First-principles data

Calculations on the Mo/TiN/Mo via interface, bcc Mo(110) on both sides, with 11 atomic planes of N-terminated rock-salt TiN(111) (bottom-up layer order, 10:9:10 surface-cell ratio, up to 0.9% applied strain, close-packed rows parallel) with LAK + Landauer transport (remark: the same calculation in r2SCAN missed its lab check on sharp joins of pure metals; an idealized interface) yield a specific resistance of 2.29 fΩ m², a mean electron reflection probability of 71.7 % and a Landauer conductance per area of 0.3132 ×10¹⁵ S/m². Calculations on the (11-23) symmetric tilt grain boundary about the [1-100] axis in hcp Ru with LAK + Landauer transport (remark: the same calculation in r2SCAN missed its lab check) yield a specific resistance of 0.656 fΩ m², a mean electron reflection probability of 53.4 % and a Landauer conductance per area of 0.8137 ×10¹⁵ S/m². With LAK + Landauer transport, we obtain for the fcc Cu(111) / Os2Al3-type Ru2Al3(110) junction (listed from the bottom up, matched at 12:2 surface cells, strained by up to 2.6%, each crystal's close-packed rows turned from the last one's by 11°) (remark: the same calculation in r2SCAN missed its lab check on sharp joins of pure metals; an idealized interface) a specific resistance of 1.74 fΩ m², a mean electron reflection probability (incident from the lower Cu) of 71.9 %, a mean electron reflection probability (incident from the upper Ru2Al3) of 37.3 % and a Landauer conductance per area of 0.3138 ×10¹⁵ S/m². Calculations on the Σ9 (114)[1-10] symmetric tilt grain boundary in fcc Au with LAK + Landauer transport (remark: the same calculation in r2SCAN missed its lab check; a lower structure may exist; may depend on the cell's size) yield a specific resistance of 0.127 fΩ m², a mean electron reflection probability of 10.0 % and a Landauer conductance per area of 0.7911 ×10¹⁵ S/m². With r2SCAN + Landauer transport, we obtain for the Σ27 (115)[1-10] symmetric tilt grain boundary in CsCl-type IrAl (remark: this method missed its lab check on pure metals' clean boundaries; may not be converged) a specific resistance of 10.2 fΩ m², a mean electron reflection probability of 76.4 % and a Landauer conductance per area of 0.07497 ×10¹⁵ S/m². Calculations on the asymmetric 46.8° grain boundary (1 -12 8)/(14 -3 2) (Σ19) in L12 Al3Sc with r2SCAN + Landauer transport (remark: this method missed its lab check on pure metals' clean boundaries) yield a specific resistance of 1.71 fΩ m², a mean electron reflection probability (incident from the (1 -12 8) grain) of 49.5 %, a mean electron reflection probability (incident from the (14 -3 2) grain) of 49.9 % and a Landauer conductance per area of 0.2903 ×10¹⁵ S/m². With PBEsol + Landauer transport, we obtain for the Cu(111) (fcc)/HfSi(010) (FeB-type) contact (bottom layer named first, 12:2 surface-cell coincidence, residual strain ≤ 2.3%, close-packed rows at 1° to those of the preceding crystal) (remark: the same calculation in r2SCAN missed its lab check on sharp joins of pure metals; an idealized interface) a specific resistance of 4.49 fΩ m², a mean electron reflection probability (incident from the lower Cu) of 86.7 %, a mean electron reflection probability (incident from the upper HfSi) of 45.7 % and a Landauer conductance per area of 0.1475 ×10¹⁵ S/m². With LAK + Landauer transport, we obtain for the Σ3 (111)[1-10] symmetric tilt grain boundary in bcc W (remark: the same calculation in r2SCAN missed its lab check) a specific resistance of 1.68 fΩ m², a mean electron reflection probability of 55.3 % and a Landauer conductance per area of 0.3296 ×10¹⁵ S/m².